DFT results

| compound | symmetry | case | functional | result |
|---|---|---|---|---|
| InGaSeTe | Fmmm | +0.75% isotropic strain within the (001) plane | PET-MAD-S 1.6 (machine-learned potential) | strain energy 0.502 meV/atom; mean in-plane normal stress in the tension-positive convention 0.371 GPa |
| In<sub>2</sub>GaAlO<sub>6</sub> | R3 | [11-20] axis strained uniaxially by -1.5% | MACE-MPA-0+D3(BJ) (machine-learned potential) | strain energy 1.844 meV/atom; uniaxial stress (tension positive) -3.617 GPa |
| TiGeO4 | Cmmm | -0.8% biaxial strain in the (001) plane | DFT (PBE) | strain energy 1.635 meV/atom; mean in-plane normal stress in the tension-positive convention -2.844 GPa |
| SnGeSi | P3m1 | [11-20] axis strained uniaxially by -3% | GFN1-xTB (tight binding) | strain energy 4.993 meV/atom; uniaxial stress (tension positive) -1.978 GPa |
| HfZr<sub>6</sub>TiN<sub>8</sub> | P2/m | [010] axis strained uniaxially by -3% | SevenNet-l3i5 (machine-learned potential) | strain energy 10.39 meV/atom; uniaxial stress (tension positive) -9.462 GPa |
| CuPt-ordered GaAlAs<sub>2</sub> | R3m | [0001] axis strained uniaxially by +2.4% | DFT (PBE) | strain energy 4.921 meV/atom; uniaxial stress (tension positive) 2.830 GPa |
| Nb<sub>5</sub>C<sub>2</sub>N<sub>3</sub> | Immm | +1.2% isotropic strain within the (001) plane | PET-OMAD-S (machine-learned potential) | strain energy 4.848 meV/atom; mean in-plane normal stress in the tension-positive convention 5.845 GPa |
| PdNiGe<sub>2</sub> | Pmn2<sub>1</sub> | -1.2% isotropic strain within the (001) plane | PET-OMat-S (machine-learned potential) | strain energy 2.206 meV/atom; mean in-plane normal stress in the tension-positive convention -1.946 GPa |
| KNbO3 | Amm2 | +1% biaxial strain in the (100) plane | DFT (PBEsol) | strain energy 1.429 meV/atom; mean in-plane normal stress in the tension-positive convention 1.970 GPa |
| Ag2ClBr | Imma | +2.4% biaxial strain in the (001) plane | PET-MAD-S 1.6 (machine-learned potential) | strain energy 2.584 meV/atom; mean in-plane normal stress in the tension-positive convention 0.822 GPa |
| Ga<sub>3</sub>P<sub>2</sub>As | P3m1 | -1.6% isotropic strain within the (0001) plane | CHGNet 0.3.0+D3(BJ) (machine-learned potential) | strain energy 3.149 meV/atom; mean in-plane normal stress in the tension-positive convention -1.482 GPa |
| Mg<sub>2</sub>AsCl | R3m | [0001] axis strained uniaxially by +0.75% | DFT (PBE) | strain energy 0.082 meV/atom; uniaxial stress (tension positive) 0.147 GPa |